Calculated properties

Calculations on a vacancy–nitrogen defect pair (v_O–N_O) in β-Ga2O3 in C2/m (4-fold Ga-coordinated O site (mean distance 2.01 Å) and 3-fold Ga-coordinated O site (mean distance 1.87 Å), total magnetic moment 1 μB for q = +2 and 0 μB for q = +1, metastable configuration for q = +1) with HSE06 (remark: the host also self-traps holes; such barriers missed their lab check, and real ones can be far lower) yield a classical hole capture barrier at charge +1 from the configuration coordinate diagram of 0.35 eV and a Marcus barrier for valence-band hole capture by the +1 charge state of 0.31 eV. With PBEsol at r2SCAN's lattice, we obtain for a silicon–fluorine defect pair (Si_Y–F_O) in cubic Y2O3 (q = -2, point group C1) (remark: the structure may be metastable in r2SCAN) an average distance between the defect Si atom and 2 neighboring O atoms of 1.791 Å and an average distance between the defect F atom and 2 neighboring Y atoms of 2.203 Å. Calculations on the Cl adatom on N-precovered, Si-terminated NbSi2(10-12) (3.9 N/nm²) (periodic surface cell of 1.53 square nanometres) with optB88-vdW//rev-vdW-DF2 (remark: the same calculation in rev-vdW-DF2 missed its lab check on clean surfaces; the surface itself rearranges; the layer rearranges into a lower form than its reference; the search may have missed a lower arrangement of the layer) yield an adsorption energy E_ads (negative = bound) of -3.72 eV and a change in E_ads with respect to the pristine surface (positive = less strongly bound) of -0.04 eV. With rev-vdW-DF2, we obtain for the reaction CuI* + Al* → AlI* + Cu* on Cu(111) (remark: this method missed its lab check; the saddle is only one stage's, and another may be higher; a lower minimum lies just before the saddle; DFT didn't follow the whole path; the top lies below the separated reactants or products) an activation barrier with respect to the separately adsorbed reactants of -0.12 eV. Calculations on a free-standing 0.56 nm diameter [100] nanowire of Mo3Al in Pm-3n (8 atoms per repeat, as Al2Mo6) with r2SCAN (remark: not checked against measurements) yield a formation energy per atom relative to the parent bulk crystal at 0 K of 1.997 eV atom⁻¹ and an excess energy normalized by the nominal surface area at 0 K of 2.95 J/m². Calculations on the band of the O-H stretch of hydrogen-bonded OH bonded to Hf and In (one mode per cell) at the reacting site before the step O-H* + O-HfCl3* → (O)2HfCl2* + HCl (earlier: HfCl4 binds at O-H and loses Cl as HCl) on amorphous InGaZnO4 with 6.9 OH per nm² (1.2 nm² cell) with r2SCAN+rVV10 (remark: one small patch, and a learned potential made the glass) yield an average length of the stretching bonds of 1.002 Å, a Cartesian harmonic force constant k coupling the two atoms along their bond of 31.3 eV/Å² and a hydrogen-to-oxygen distance in the hydrogen bond of 1.61 Å. Calculations on the reaction Ta((CH3)3CN)(N(CH3)2)2(NH2)* → Ta((CH3)3CN)(N(CH3)2)(NH2)* + N(CH3)2* on N-terminated ε-TaN(10-11) with harmonic transition-state theory on RPBE//rev-vdW-DF2 yield a decadic logarithm of the forward rate coefficient in s⁻¹ at 200 °C of 11.4, a decadic logarithm of the forward rate coefficient in s⁻¹ at 300 °C of 11.9, a decadic logarithm of the forward rate coefficient in s⁻¹ at 400 °C of 12.2 and a log₁₀(k_−1/s⁻¹), reverse step, per site with θ = 1 for each reacting adsorbate, T = 300 °C of 0.0. With r2SCAN+rVV10, we obtain for the reaction Ta(NMe2)5 → Ta(NMe2)4* + NMe2* (dissociative adsorption) on uncovered Rh(111) surface (0.99 nm² simulation cell) (remark: crowded by its periodic images; r2SCAN+rVV10's magnetism here may be an artefact) a zero-point vibrational contribution to the activation energy out of the adsorbed precursor state of -0.03 eV and a zero-point vibrational energy (ZPVE) correction to the TS energy, relative to the separated reactants of -0.06 eV. Calculations on hydrogen interstitial near the interface between orthorhombic HfO2(100) and amorphous Al2O3 (3.6 Å into the amorphous Al2O3 from interface 1, bonded to 1 O at charge +1, bonded to 2 Al at charge -1, Fermi level at the VBM of orthorhombic HfO2, against H2 molecules) with r2SCAN (remark: one site in one model; not checked against measurements) yield a ΔE_f, charge state 0 of 2.42 eV and a ΔE_f, charge state -1 of 4.07 eV. With transition-state theory on rev-vdW-DF2//r2SCAN+rVV10, we obtain for the reaction PH3(g) → PH2* + H* (dissociative adsorption; PH2 goes to the Al rest atom and H to the Al adatom) at an adatom and the nearest rest atom (bare Al and bare Al) on clean (0001) surface of AlN with aluminum adatoms in a 2×2 pattern (computational cell spanning 1.00 nm^2) (remark: r2SCAN+rVV10 missed its lab check on barriers; a lower path may exist; one fragment hasn't reached its own site) a log10(r/s⁻¹) per free site from the gas at 1 Torr and 1350 °C of 4.4, a log10(r/s⁻¹) per free site from the gas at 1 Torr and 1600 °C of 4.3, a common logarithm of the rate coefficient in s⁻¹ for reaction from the adsorbed state at T = 1100 °C of 11.3, a common logarithm of the rate coefficient in s⁻¹ for reaction from the adsorbed state at T = 1350 °C of 11.6 and a common logarithm of the rate coefficient in s⁻¹ for reaction from the adsorbed state at T = 1600 °C of 11.8. With HSE06, we obtain for a titanium dopant on a bismuth site (Ti_Bi) in rhombohedral Bi2Se3 (remark: a further charge may be stable; this method missed its lab check) a highest stable charge state of 1 e and a lowest value of q among the stable charge states of 0.00 e. Calculations on Cl on C's site next to Mg on Si's site in 4H-SiC in P63mc (4H polytype, charge 0, spin 1/2, on the hexagonal site of C and the quasi-cubic site of Si, about C1 symmetry) with HSE06 yield a N↑ − N↓ summed over all C atoms of 0.28 electrons, a N↑ − N↓ summed over all Cl atoms of 0.02 electrons, a N↑ − N↓ summed over all Mg atoms of 0.00 electrons and a N↑ − N↓ summed over all Si atoms of 0.70 electrons. Calculations on the etch step Cl(g) → Cl (on its neighbour Si), with none of the surface's bonds parted (the first reaction of Cl• near the C-Si back bond of (*Si)2(*SiCl)CCl; C in place of the reacting Si atom) on Si(100)-(2×1), with one Cl on each dimer atom (1.18 nm² cell) with HSE06-D3(BJ)//r2SCAN+rVV10 (remark: this method missed its lab check on barriers; a structure isn't fully relaxed; another bond may react more easily; its electronic state is in doubt; semilocal DFT tends to lower or remove radicals' barriers; the etchant has already bound at the start; the saddle covers only part of the step; the saddle may be that of another motion) yield an E_b,rev of 0.35 eV. Calculations on the reaction Ga* + 3 F* + 2 C2H6(g) → Ga vacancy + GaF(C2H5)2(g) + 2 HF(g) at a top Ga atom (originally bonded to 5 F) on GaF3 in amorphous form (in-plane supercell area: 1.39 nm2) with rev-vdW-DF2//r2SCAN+rVV10 (remark: r2SCAN+rVV10 missed its lab check on which materials etch; one site of one small amorphous model) yield a net reaction energy per atom removed of 4.04 eV. Calculations on interstitial H at the threading edge (a-type) dislocation in GaN in P63mc (Burgers vector 1/3⟨11-20⟩, line along [0001], glide plane (1-100), core structure: 8 ring, one defect per 10.4 Å of line) with r2SCAN (remark: this method missed its lab check in Si; the clean core has a lower form, which was corrected for; the core shifts or is rebuilt, so it depends on the defects' spacing) yield a defect–dislocation binding energy at E_F = E_V + 0.5 eV, positive for attraction of 2.57 eV and a defect–dislocation binding energy at E_F = E_V + 2.03 eV, positive for attraction of 3.57 eV. With LAK on r2SCAN geometries, we obtain for an O atom (bonded to 2 Ga and 1 Zn; 2.93 Å from the defect) at an O vacancy (charge 0; the missing O was bonded to 3 Ga; nearest metals Ga at 1.5 Å, Ga at 1.5 Å, Ga at 2.4 Å, Ga at 2.9 Å and Ga at 3.3 Å) in amorphous oxide of Ga and Zn in the atomic ratio 5:1 (remark: such values missed their lab check; a learned potential made the glass) an oxygen-17 quadrupolar coupling C_Q of 4.20 MHz. With LAK on r2SCAN geometries, we obtain for a Zn atom (bonded to 5 O; to 4 O without the defect; 3.37 Å from the defect) at an O vacancy (charge +2; the missing O was bonded to 1 In, 1 Ga and 1 Zn; nearest metals Ga at 2.0 Å, Zn at 2.3 Å, In at 2.8 Å, Ga at 3.1 Å and Zn at 3.1 Å) in amorphous InGaZnO_x (In/Ga/Zn molar ratio 1/4/1) (remark: such values missed their lab check; a learned potential made the glass; includes a lasting rearrangement of the glass) a QCC C_Q for Zn-67 of -13.0 MHz. With binary-encounter-Bethe (BEB) theory on G0W0 levels//ωB97X-D3(BJ), we obtain for gaseous SnH3(CF3) (name: trihydrido(trifluoromethyl)tin) (remark: this method missed its lab check) a total electron-impact ionization cross section at the peak of 9.68 Å². With r2SCAN, we obtain for an O atom (bonded to 2 Ga and 1 Zn; 3.21 Å from the defect) at an O vacancy (charge +2; the missing O was bonded to 2 Ga and 1 Zn; nearest metals Ga at 2.7 Å, Ga at 3.2 Å, Ga at 3.3 Å, Zn at 3.4 Å and Ga at 3.5 Å) in amorphous oxide of Ga and Zn in the atomic ratio 1:1 (remark: such values missed their lab check; a learned potential made the glass; includes a lasting rearrangement of the glass; the sign means little, as η is near 1) an oxygen-17 quadrupolar coupling C_Q of -5.00 MHz and an EFG asymmetry parameter η of 0.97. Calculations on the bimolecular gas-phase exchange GaF3 + SiCl4 → GaClF2 + SiCl3F with ωB97M-V//ωB97X-D3(BJ) (remark: not checked against measurements) yield an enthalpic barrier at 298 K from infinitely separated reactants along the singlet reaction path of -13.4 kJ mol⁻¹. With LDA, we obtain for N/Cl anion-site codoped P21/c monoclinic ZrO2 at 1.56% and 1.56% of anion sites respectively (no external stress, supercell composition Zr32O62NCl) (remark: not checked against measurements) a pseudocubic lattice parameter, shortest axis of 5.098 Å, a length of the middle pseudocubic axis of 5.207 Å and a length of the longest pseudocubic cell edge of 5.227 Å. Calculations on a molybdenum dopant on a zirconium site (Mo_Zr) in monoclinic ZrO2 in P2_1/c (charge 0, spin 1, about C1 symmetry, nucleus: O with 3 Zr at 2.17 to 2.27 Å, 1 Mo at 2.20 Å and 1 O at 2.50 Å, 2.2 Å from the atom with the most spin) with r2SCAN on HSE06 geometries (remark: in a test radical the isotropic part was over 25% off the all-electron value) yield an isotropic hyperfine parameter a for ¹⁷O of -0.56 MHz and an axial component of the ¹⁷O hyperfine tensor, (A∥ − A_iso)/2 of 1.88 MHz. With rev-vdW-DF2//r2SCAN+rVV10, we obtain for the reaction O-H* + (O)2Zr(NEtMe)2* → (O)3Zr(NEtMe)* + HNEtMe (later ligand exchange; following O-H* + Zr(NEtMe)4 → O-Zr(NEtMe)3* + HNEtMe and then O-H* + O-Zr(NEtMe)3* → (O)2Zr(NEtMe)2* + HNEtMe; the grafted Zr is bonded to two O and one OH of the surface) on hydroxylated α-Al2O3(0001) surface bearing 15.3 bridging OH per nm² (computational cell spanning 1.37 nm^2) (remark: r2SCAN+rVV10 missed its lab check on barriers) an activation energy of 0.08 eV, a reverse activation energy relative to the adsorbed products of 0.72 eV and an overall E_a (max. rise from any state to a later state, incl. desorption) of 0.80 eV. With binary-encounter-Bethe (BEB) theory on G0W0 levels//ωB97X-D3(BJ), we obtain for gaseous Ru(PF3)3 (name: tris(trifluorophosphine)ruthenium) (remark: not checked against measurements; a ground state's spin is unsure) a total electron-impact ionization cross section at the peak of 24.0 Å² and a peak position of the electron-impact ionization cross section of 100 eV. Calculations on a beryllium dopant on an arsenic site (Be_As) in monoclinic As2Se3 in P2_1/c (4e Wyckoff site, 3 Se neighbours, mean distance 2.42 Å) with r2SCAN+rVV10 with HSE06 band edges (remark: a charge may not be stable; such peaks were too low in GaN; this method missed its lab check on levels) yield a vertical emission energy for radiative electron capture by the 0 state of 1.29 eV. Calculations on a lone aluminum adatom at an A step on Al(111) whose edge has silver in every second site with PBEsol (remark: the same calculation in r2SCAN+rVV10 missed its lab check on barriers; the adatom is metastable, as it's lower once it enters or rearranges the surface; the added element's arrangement is assumed) yield an E_d on the upper terrace (hop mechanism) of 0.038 eV, a migration barrier along the step bottom, by hopping of 0.383 eV, an interlayer hopping barrier E_a, upper step edge → lower terrace of 0.270 eV, an ESB for a descending hop (descent transition state relative to terrace transition state) of 0.232 eV, a step-down diffusion barrier via atomic exchange, relative to the upper-edge site of 0.270 eV and an Ehrlich–Schwoebel barrier for exchange (step-descent saddle energy minus terrace saddle energy) of 0.232 eV. With HSE06, we obtain for an arsenic dopant on a gallium site (As_Ga) in gallium phosphide GaP (charge -1, spin 1/2, about C3v symmetry, nucleus: P with 4 Ga at 2.36 to 2.37 Å, 3.68 Å from the atom with the most spin, mean of 3 alike) (remark: the isotropic part lacks core polarization) a ³¹P HFC A_xx (principal value of smallest magnitude) of 22.7 MHz, a ³¹P A-tensor principal component of second-largest magnitude of 23.5 MHz and a largest-magnitude eigenvalue of A(³¹P) of 27.9 MHz. With PBEsol, we obtain for a single Hf atom adsorbed on the pristine β-Si3N4(0001) surface (remark: the same calculation in r2SCAN+rVV10 missed its lab check on metal adatoms; the adatom is metastable, as it's lower once it enters or rearranges the surface; the surface is metastable, as it has a lower form) an adatom binding energy relative to the free atom (negative = bound) of -8.746 eV. Calculations on an iron dopant on a platinum site (Fe_Pt) in intermetallic PtAl2 in Fm-3m with PBEsol on r2SCAN geometries yield a Fe site moment, m(Fe) of 0.37 μB. With r2SCAN on PBEsol geometries, we obtain for Cu2Al3 with an amorphous structure (from a melt-quench simulation) (remark: a learned potential made the glass) an approximate copper share of the summed partial densities of states at the Fermi energy of 64 % and an approximate aluminum share of the summed partial densities of states at the Fermi energy of 36 %. With rev-vdW-DF2, we obtain for the band of the symmetric N-C stretch of CH3 bonded to N (mixed with the Si-O stretch of O bonded to two Hf and Si; the higher in wavenumber of 2 such; one mode per cell) at the reacting site after the step SiMe2(NMe2)2 → SiMe2(NMe2)* + NMe2* on bare m-HfO2(-111) (slab model with a cell area of 1.3 nm²) (remark: the product may have lower forms) an average length of the stretching bonds of 1.454 Å. Calculations on the bond-breaking step CH3CH2I* → CH3CHI* + H* on bromine-precovered molybdenum (110), 5.3 Br nm⁻² (periodic surface cell of 1.12 square nanometres) with optB88-vdW//rev-vdW-DF2 (remark: the same calculation in rev-vdW-DF2 missed its lab check on clean surfaces' barriers; the layer rearranges into a higher form than its reference, and a lower one may exist; the path may rise further; any barrier to entering the layer is left out; only an estimate, as no saddle converged; further bonds break past the saddle; the top lies below the separated reactants or products) yield an energy of the activated complex relative to the reactant in the gas phase of -0.63 eV.